Calculated properties

crystal  system  method  remark  result
Hf0.5Zr0.5O2/SiO2 on Si(001)  O atom (bonded to 2 Si at 1.64 to 1.65 Å with an angle of 167°; 2.6 Å into the amorphous SiO2 from the Si/SiO2 interface at the channel's lower face) in a stack  HSE06  one small model of the interface  ground-state IAO charge of O -0.92 e
amorphous SiO2 film surface with an areal OH density of 4.1/nm²  inhibitor layer of imidazole (bound by imidazole → imidazole*), 1.45 nm² cell  r2SCAN+rVV10  this method missed its lab check on layers' densities and losses; one patch of a glass that a learned potential made; the slab has a lower form; this layer may not form  differential adsorption reaction energy per molecule, 4.1 → 4.8 molecules/nm² (negative = exothermic) -0.82 eV; differential adsorption reaction energy per molecule, 4.8 → 5.5 molecules/nm² (negative = exothermic) 0.05 eV
low-density non-crystalline InGaZnO4 (mass density 5.53 g/cm³)  O atom (neighbours Ga at 1.91 Å (which has 4 O), Zn at 1.99 Å (4 O), Zn at 1.99 Å (4 O), Zn at 2.07 Å (4 O); 2.94 Å from the defect) at an O vacancy (charge +1; the missing O was bonded to 1 In, 1 Ga and 1 Zn; nearest metals Ga at 1.7 Å, Zn at 1.9 Å, In at 2.3 Å, Ga at 2.8 Å and Ga at 3.3 Å)  LAK on r2SCAN geometries  a learned potential made the glass; this form is never the stable one in HSE06  s-channel spin population in the atom's projector augmented-wave sphere 0.005 electrons; p contribution to the atom's net spin in its projector augmented-wave (PAW) sphere 0.055 electrons
interstitial H near the interface of HfO2/SiO2 on Si0.75Ge0.25(001) strained to Si  1.6 Å into the amorphous SiO2 from interface 1, the upper (001) face of Si0.75Ge0.25 against SiO2, bonded to 1 O at charge +1, bonded to 1 Si at charge -1  HSE06  one site in one model; this method missed its lab check  isotropic HFCC (1H) of the atom with the largest spin population, charge state 0 1451.8 MHz